DFT results

Crystal, Symmetry, Case, Method, Remark, Result
Zn2Si2AsP3, C2, "O on As's site, in the growth that favours it most", r2SCAN with HSE06 band edges, -, formation energy in the +1 charge state with the Fermi level at the valence band maximum 1.13 eV; formation energy in the 0 charge state with the Fermi level at the valence band maximum 2.77 eV; formation energy in the -1 charge state with the Fermi level at the valence band maximum 4.07 eV
Sr3O(CO4), "I4/mcm, No. 140", "fluorine incorporated on the oxygen sublattice (F_O), Wyckoff position 4c at (0, 0, 0), growth conditions giving the defect its lowest formation energy", r2SCAN with HSE06 band edges, further charges may be stable, formation energy in the +1 charge state with the Fermi level at the valence band maximum -2.26 eV
AgAl3As2Se2, "P-4m2, No. 115", "selenium-on-aluminum antisite defect (Se_Al), Wyckoff 1d, x = 0, y = 0, z = 0.5, most favourable chemical potentials for this defect", r2SCAN with HSE06 band edges, -, formation energy in the +1 charge state with the Fermi level at the valence band maximum 2.12 eV; formation energy in the 0 charge state with the Fermi level at the valence band maximum 3.03 eV; formation energy in the -1 charge state with the Fermi level at the valence band maximum 4.15 eV
AlVO4 (aluminum orthovanadate), "I-4, No. 82", "silicon incorporated on the aluminum sublattice (Si_Al), in the growth environment that most promotes this defect", r2SCAN with HSE06 band edges, further charges may be stable, formation energy in the +1 charge state with the Fermi level at the valence band maximum -2.24 eV; formation energy in the 0 charge state with the Fermi level at the valence band maximum 1.47 eV